Calculated properties

Q: What does rev-vdW-DF2 give for wurtzite CdSe [P63mc] (-1% uniaxial strain along [0001])?
A: The energy relative to the unstrained cell is 0.501 meV/atom and the uniaxial stress, positive in tension is -0.533 GPa.

Task: estimate the r2SCAN+rVV10 result for Pt2SSeTe2 [Pm] (+2% equibiaxial strain in (001), other strain components zero).
Answer: density of states within about 0.2 eV of the Fermi level 0.266 states/eV per atom, energy relative to the unstrained cell 7.351 meV/atom and mean in-plane stress, positive in tension 2.595 GPa

Q: What does PET-OMAD-S (machine-learned potential) give for Ga6PAs5 [P3m1]?
A: The shear modulus (Hill average) is 38.07 GPa, the Young's modulus (Hill average) is 95.74 GPa, the elastic constant C11 is 124.5 GPa, the elastic constant C12 is 40.31 GPa, the elastic constant C13 is 32.17 GPa and the elastic constant C33 is 133.7 GPa.

Task: estimate the GGA-PBE result for Fe2Co3 [I4/mmm].
Answer: energy of formation 0.0 eV per atom